{"formula": "Zr3Si2 (zirconium silicide)", "sg": "P4/mbm", "case": "(201) surface plane", "xc": "r²SCAN", "specific surface energy [J m-2]": 1.96}
{"formula": "HfWSi (hafnium tungsten silicide)", "sg": "Pnma", "case": "(001) surface plane", "xc": "r²SCAN", "specific surface energy [J m-2]": 2.67}
{"formula": "ScNiB2", "sg": "Pnma", "case": "(111) surface, no spin", "xc": "r²SCAN", "specific surface energy [J m-2]": 2.08}
{"formula": "CdInAsS", "sg": "R3m", "case": "(01-15) surface plane", "xc": "r²SCAN", "remark": "may be polar", "specific surface energy [J m-2]": 0.72}
{"formula": "Zr15ReO32 (zirconium rhenium oxide)", "sg": "P1", "case": "(012) surface plane", "xc": "r²SCAN", "specific surface energy [J m-2]": 1.23}
{"formula": "Zr2Ru5SiB2", "sg": "P4/mbm", "case": "(211) surface plane", "xc": "r²SCAN", "specific surface energy [J m-2]": 2.73}
{"formula": "intermetallic NiCdBi", "sg": "F-43m", "case": "(110) surface plane, non-spin-polarized", "xc": "RPBE", "specific surface energy [J m-2]": 0.50}
{"formula": "Fe4AlSi3 (iron aluminum silicide)", "sg": "P4/mmm", "case": "(101) surface plane, non-spin-polarized", "xc": "r²SCAN", "specific surface energy [J m-2]": 2.89}
{"formula": "intermetallic Ni4AuAl3", "sg": "P4/mmm", "case": "(113) surface plane, non-spin-polarized", "xc": "r²SCAN", "specific surface energy [J m-2]": 1.85}
{"formula": "Hf2Cr2C3", "sg": "C2/m", "case": "(101) surface", "xc": "r²SCAN+rVV10", "specific surface energy [J m-2]": 2.43}
{"formula": "chalcopyrite CdSiAs2", "case": "(101) surface plane", "xc": "r²SCAN", "specific surface energy [J m-2]": 0.80}
{"formula": "intermetallic Ba4Cu", "sg": "Cmce", "case": "(010) surface plane", "xc": "r²SCAN", "specific surface energy [J m-2]": 0.29}
{"formula": "ordered Hf0.875Zr0.125O2", "sg": "P1", "case": "(01-1) surface plane", "xc": "r²SCAN+rVV10", "remark": "may be polar", "specific surface energy [J m-2]": 1.90}
{"formula": "Zr3Zn3O (zirconium zinc oxide)", "sg": "Fd-3m", "case": "(100) surface plane", "xc": "r²SCAN", "specific surface energy [J m-2]": 1.77}
{"formula": "Mg2HgZnS4", "sg": "I-42m", "case": "(102) surface", "xc": "r²SCAN", "specific surface energy [J m-2]": 0.53}
{"formula": "CsSb (cesium antimonide)", "sg": "P2_12_12_1", "case": "(011) surface plane", "xc": "r²SCAN+rVV10", "specific surface energy [J m-2]": 0.21}
{"formula": "YOs2SiC", "sg": "Cmcm", "case": "(112) surface plane", "xc": "r²SCAN+rVV10", "specific surface energy [J m-2]": 2.12}
{"formula": "intermetallic Re3Co", "sg": "P6_3/mmc", "case": "(30-31) surface plane", "xc": "r²SCAN", "specific surface energy [J m-2]": 3.34}
{"formula": "Sc2Se3 (scandium selenide)", "sg": "Fddd", "case": "(001) surface plane", "xc": "r²SCAN", "specific surface energy [J m-2]": 0.48}
{"formula": "V3MoO6", "sg": "R3", "case": "(10-14) surface", "xc": "r²SCAN+U", "remark": "may be polar", "specific surface energy [J m-2]": 1.78}
{"formula": "V5GeSi2", "sg": "I4/mcm", "case": "(110) surface plane", "xc": "GGA-PBEsol", "specific surface energy [J m-2]": 2.69}
{"formula": "Ta2NiP (tantalum nickel phosphide)", "sg": "P2_1/m", "case": "(10-1) surface plane, non-spin-polarized", "xc": "r²SCAN", "specific surface energy [J m-2]": 2.79}
{"formula": "Sr8CrHf7N16", "sg": "C2/m", "case": "(13-1) surface", "xc": "r²SCAN", "specific surface energy [J m-2]": 0.75}
{"formula": "Ir3Ge4", "sg": "Pnma", "case": "(111) surface", "xc": "r²SCAN", "specific surface energy [J m-2]": 1.32}
{"formula": "Sr3Pd4Sb4 (strontium palladium antimonide)", "sg": "Immm", "case": "(103) surface plane", "xc": "r²SCAN", "specific surface energy [J m-2]": 0.73}
{"formula": "Ti3TaC4 (titanium tantalum carbide)", "sg": "Pm-3m", "case": "(100) surface plane", "xc": "r²SCAN", "specific surface energy [J m-2]": 1.75}
{"formula": "Heusler Ni2TiAl", "case": "(331) surface plane, non-spin-polarized", "xc": "r²SCAN", "specific surface energy [J m-2]": 2.21}
{"formula": "A15 Mo3Sn", "sg": "Pm-3n", "case": "(110) surface", "xc": "r²SCAN", "specific surface energy [J m-2]": 2.35}
{"formula": "Bi2(SeO3)3", "sg": "P2_1/c", "case": "(10-1) surface plane", "xc": "r²SCAN", "specific surface energy [J m-2]": 0.24}
{"formula": "CaBe2N2", "sg": "I4/mcm", "case": "(103) surface", "xc": "r²SCAN", "specific surface energy [J m-2]": 1.28}
{"formula": "intermetallic Ta2Ni3", "sg": "I4/mmm", "case": "(112) surface plane", "xc": "r²SCAN", "specific surface energy [J m-2]": 2.52}
{"formula": "intermetallic RbPtSn2", "sg": "Cmcm", "case": "(010) surface plane", "xc": "r²SCAN+rVV10", "specific surface energy [J m-2]": 0.40}